DFT results

crystal, case, theory, remark, result
amorphous SiO2 with a surface Si-CH3 density of 4.1 nm⁻², "C atom (in C6H10; bonded to 3 H and C; one of 2 alike) of reacted 3-hexyne (turned into C7H13 (with CH3 from the slab, on Si)), at a coverage of 0.69/nm²", r2SCAN on r2SCAN+rVV10 geometries, "one small patch, and a learned potential made the glass; other products may be lower", "C Bader charge (ground state) 0.00 e; final-state Bader charge of C, including the core-hole charge -1.09 e; core-hole-induced increase in the adsorbate's Bader electron count (overestimates CT) 0.12; CLS_max − CLS_min for C 1s over like atoms (initial state) 0.24 eV"
clean Mo(110) surface, "C atom (bonded to 3 H and N; one of 6 alike) of intact adsorbed ZrCp(NMe2)3, at a coverage of 0.89/nm²", r2SCAN on r2SCAN+rVV10 geometries, -, "C Bader charge (ground state) 0.29 e; final-state Bader charge of C, including the core-hole charge -0.81 e; core-hole-induced increase in the adsorbate's Bader electron count (overestimates CT) 0.62; CLS_max − CLS_min for C 1s over like atoms (initial state) 0.35 eV"
Ru(0001) surface with a monolayer of hydrogen adsorbed at fcc hollow sites, "C atom (in C9H24NO3Si, which has no bond to the surface; bonded to 2 H, O and C; 3.9 Å above the adsorbate-free surface's top heavy atom) of reacted (3-aminopropyl)triethoxysilane (turned into C9H24NO3Si (with H from the slab, with no bond to the surface)), at a coverage of 0.63/nm²", r2SCAN on r2SCAN+rVV10 geometries, other products may be lower, C Bader charge (ground state) 0.48 e
bare Si(100) in the p(2×2) buckled-dimer reconstruction, "C atom (bonded to 3 C and N) of intact adsorbed tBuNH2, at a coverage of 0.85/nm²", r2SCAN on r2SCAN+rVV10 geometries, -, "C Bader charge (ground state) 0.29 e; final-state Bader charge of C, including the core-hole charge -0.75 e; core-hole-induced increase in the adsorbate's Bader electron count (overestimates CT) 0.20"